Simulation summary

According to DFT-PBEsol, the (110) surface of NiCu3 (P4/mmm) (5.3 Å film) has a work function of 4.90 eV.
At the DFT (LDA) level, a neutral nitrogen antisite on the carbon site (site 1 of 2) in Zr5C4N (Immm) (30 atoms per supercell, pure elements as reference) (remark: doubtful: it includes the strain energy of another functional's geometry) shows a formation energy of -2.89 eV.
According to r2SCAN+D4+SOC, Cd3S2Te (010) (Fdd2) (6.4 Å thick) (remark: doubtful: it includes the strain energy of another functional's geometry) has a surface energy of 0.44 J/m2.
According to DFT-PBEsol, a neutral Ca vacancy (site 1 of 4) in Ca6RhPt (Amm2) (24-atom cell, from the pure elements) has a formation energy of 2.05 eV.
At the DFT-r2SCAN level, a germanium-on-indium substitution (14-fold site) in Ca4MgIn3 (R-3m) (1 in every 12 substituted) shows a lattice constant a of 5.426 Å, a lattice constant c of 26.66 Å, a mean distance from the doped site to its 14 nearest neighbours of 3.538 Å and a change in volume per atom of -1.419 %.
According to DFT-PBEsol, MoCrC (P3m1) has a lowest optical phonon at the zone centre (negative if imaginary) of 234.6 cm⁻¹.
According to GW (G0W0 from r2SCAN), InAl2P3 (Cc) has a computed band gap of 2.51 eV.
At the DFT-PBEsol level, Cd2ZnWO6 (P21/c) shows an electron effective mass of 0.70 m_e.
According to DFT-r2SCAN, TaV5N10 (Cm) has a mean distance from Ta to its 6 nearest neighbours of 2.057 Å and a mean distance from V to its 6 nearest neighbours of 1.985 Å.
According to DD-RSH-CAM, a neutral Sb-on-In antisite (site 3 of 3) in In3Al2AsSb4 (Imm2) (30-atom cell) (remark: doubtful) has a computed widest gap near the Fermi level of 0.222 eV.
At the vdW-DF2 level, neutral interstitial fluorine in matlockite-type BaFI (24 atoms per supercell, pure elements as reference) (remark: doubtful: it includes the strain energy of another functional's geometry) shows a formation energy of -1.48 eV.
According to SevenNet-l3i5 (machine-learned potential), CsKTi2O12I2 (C2) has a shear modulus (Hill average) of 19.80 GPa, a Young's modulus (Hill average) of 52.07 GPa, a highest zone-centre vibration of the computed cell of 676.3 cm⁻¹, an energy of mixing from CsTiO6I and KTiO6I in the P312 structure of 9.053 meV/atom, a Poisson's ratio (Hill average) of 0.315 and a longitudinal speed of sound in a polycrystal of 4.375 km/s.
According to PBEsol+DMFT, NbIr2 (I41/amd) has a largest lasting moment of a d shell in the paramagnet of 0.059 μB, a largest instantaneous moment of a d shell of 1.697 μB and a mass enhancement of the quasiparticles of 1.048.
According to DFT (LDA), orthorhombic YNiO3 perovskite has a magnetic moment of 0.11 μB/atom.
According to DFT (LDA), SiBiTe3 (P-31m) has a formation energy of -0.14 eV/atom.
According to DFT-r2SCAN, Li substituting for Pd in Ag2PdSn (P-6m2) (1 in 9) has a substitution energy of -0.69 eV.
According to DFT-PBEsol, a neutral N vacancy (site 5 of 5) in Sc7InN8 (Pmmm) (32-atom cell, from the pure elements) has a formation energy of 2.17 eV.
At the DFT-PBEsol level, NaTiIrSn (F-43m) shows a median energy of the optical transitions of 2.643 eV.
According to DFT-r2SCAN, a neutral strontium vacancy in Sr2RuRhGe2 (P-4m2) (supercell of 24 atoms) has a density of states within about 0.4 eV of the Fermi level of 0.425 states/eV per atom.
According to DFT-HSE06, a neutral H interstitial in BaIrPdO6 (P312) (27-atom cell) has a computed widest gap near the Fermi level of 1.244 eV, a computed gap between filled and empty levels of 1.244 eV, a net spin moment of the cell of 8 μB and a largest spin moment on one atom of 1.322 μB.
According to DFT (LDA), Ba4Zn2As2BiSb (Pm) (remark: doubtful: it includes the strain energy of another functional's geometry) has an energy of mixing from Ba2ZnAsSb and Ba2ZnAsBi in the P21/m structure of 0.805 meV/atom.
According to rev-vdW-DF2, a nanosheet of HfPtSe3Te (C2/m) (layer count 1) has a computed band gap of 0.00 eV.
At the r2SCAN+rVV10 level, AgCu2Al (Pmmn) shows a formation energy of -0.08 eV/atom.
At the MS-PBEl level, Pd4BiSe (C2/m) shows a density of states within about 0.4 eV of the Fermi level of 0.497 states/eV per atom.